Calculated properties

1. Rh₂As (Pnma, no. 62): the RPA on formation and cohesion (on PBEsol's orbitals) (remark: from grey As) formation energy by the RPA -0.41 eV per atom
2. LaBi (Fm-3m): the RPA on formation and cohesion (on PBEsol's orbitals) formation energy by the RPA -1.17 eV per atom [experimental value: formation enthalpy = -53 kcal/mol, or -1.15 eV/atom (NaCl type)]